Simulation summary

The etch step (*O)3SiF + Cl2(g) → (*O)2SiClF + *OCl (Cl2 breaking the Si-O back bond) on amorphous SiO2 slab terminated with OH at an areal density of 4.1 nm⁻² (Si site, starting coordination 1 F (1.59 Å) + 3 O (1.60, 1.63, 1.63 Å), rupture of the 1.63 Å bond, lateral cell area 1.45 nm²) was studied in HSE06-D3(BJ)//r2SCAN+rVV10 (remark: r2SCAN+rVV10 missed its lab check on barriers; a lower path may exist; a spin crossing wasn't calculated; its electronic state is in doubt; one patch of a glass that a learned potential made; one site of one small amorphous model; the reference surface relaxed to a lower form; the surface is metastable, as it has a lower form), where its intrinsic activation barrier (referenced to the adsorbed reactants) equals 3.41 eV, its E_TS (relative to separated reactants) equals 2.98 eV, its reverse activation energy equals 2.55 eV and its effective barrier (largest energy rise from an earlier to a later state along the pathway) equals 3.41 eV.